At the HSE12s level, Pd8TeS in P-4 (-1.6% biaxial strain in the (001) plane) shows a computed band gap of 0.00 eV.

According to HSEsol, chalcopyrite MgGeAs₂ has a computed band gap of 1.44 eV.

According to r2SCAN, Ga₄InBAs₆ in No. 156 (lattice parameters set to InGa₄BP₆ values) has a computed band gap of 0.00 eV.

At the HSE06 level, Ni₂SrSi₂ in No. 139 (biaxially strained by -3.6% in the (001) plane, cell otherwise fixed) shows a computed band gap of 0.00 eV.

Measurements on RhAs2 (P21/c) find an optical gap of 1.15 eV (300 K, direct). At the evGW0@r2SCAN level, RhAs₂ in No. 14 shows a computed band gap of 0.91 eV.

According to HSE06, AlCuNiZr in No. 164 has a computed band gap of 0.00 eV.

At the PBEsol+DMFT level, Rh2B3 in P63/mmc shows a computed band gap of 0.00 eV.

At the r2SCAN level, ordered Ga₂S₂Te₀.₅Se₀.₅ in No. 44 shows a computed band gap of 2.45 eV.